DFT results

Sr23NiNb4O32 (space group P1); r²SCAN; elastic shear modulus: 51 GPa; tensile modulus: 127 GPa
Ta$_{6}$TeSe$_{2}$ (space group C2/m); r2SCAN+D4; volume: 20.3 A^3/atom
CdBeTe$_{2}$ (space group I$\bar{4}$2d); HSE06+D3; theoretical VBM–CBM gap: 2.64 eV
BiCuTe$_{2}$ (space group Pnma); HSE; theoretical VBM–CBM gap: 0.76 eV
CuTaS$_{3}$ (space group Pnma); r2SCAN+rVV10; bulk elastic modulus: 55 GPa
Ag$_{7}$Al$_{3}$ (space group Pmmn); r²SCAN; ρ: 8.40 g/cm^3; energy above the convex hull of competing phases: 17 meV atom⁻¹; cohesive energy per atom: 3.13 eV/atom; density of states at the Fermi level: 0.27 per eV per atom
Al4C2SeS (space group I-4), Cu on Al's site; the study of a defect (r2SCAN, against HSE06's band edges); formation energy of the defect with the Fermi level at mid-gap, under growth conditions that favour it: 3.47 eV
Ru16N (space group P-3m1), no spin; r²SCAN; ρ: 12.11 g/cm^3; cohesive energy per atom: 6.11 eV/atom; density of states at the Fermi level: 0.776 per eV per atom
YMgPd (space group P$\bar{6}$2m); RPBE (remark: +0.48 eV on another face); RPBE adsorption energy of H relative to that of CO: 1.15 eV
galena (lead sulfide) (space group Fm$\bar{3}$m), (100) face; HSE06, as a correction to r2SCAN+rVV10; HSE06 E$_{vac}$ − E$_{VBM}$ at the most stable surface: 4.39 eV; depth of the HSE06 conduction band minimum below the vacuum level: 3.56 eV; vs expt.: PbS (Fm-3m): ionisation energy = 5 eV (photoemission threshold), electron affinity = 4.6 eV (300 K)
zinc-blende magnesium telluride, substitutional Cu on the Mg site; r2SCAN+rVV10, against HSE06's band edges; donor depth below E$_{c}$: 3.03 eV; acceptor ionization energy: 1.04 eV; distance of the deepest charge transition level from the closer band edge: 1.04 eV
CsPt (space group P6$_{3}$/mmc); r²SCAN; bulk elastic modulus: 31 GPa
t-lanthanum vanadate, (100) face; r2SCAN+rVV10; semilocal electron affinity χ = E$_{vac}$ − E$_{C}$: 4.17 eV; IE (semilocal DFT): 7.59 eV
Fe2SiO4 (space group Pnma); r²SCAN; formation energy: -2.01 eV/atom; vs expt.: formation enthalpy = -1448 kJ/mol, or -2.1434 eV/atom (298 K)
Li$_{6}$Mn$_{2}$O$_{7}$ (space group P$\bar{1}$); HSE; theoretical min. direct gap: 3.85 eV
Ba$_{2}$Ta$_{2}$O$_{7}$ (space group Cmcm); r²SCAN; bulk elastic modulus: 109 GPa